Simulation summary

## a-InGaZnO4, In atom (bonded to 5 O; 2.49 Å from the defect) at an O vacancy holding two H (charge 0; as two H on metals; the missing O was bonded to 1 Ga and 3 Zn; nearest metals Zn at 1.7 Å, Zn at 1.9 Å, Zn at 2.5 Å, Ga at 3.1 Å and In at 3.4 Å)
DFT (r2SCAN) results
remark: not checked against measurements; a learned potential made the glass; with the core hole its sign may differ
initial-state indium 1s core-electron binding energy minus its mean value in the film without defects: 0.33 eV
initial-state In 1s core-level shift (CLS) from the same atom's binding energy in the pristine structure: 0.01 eV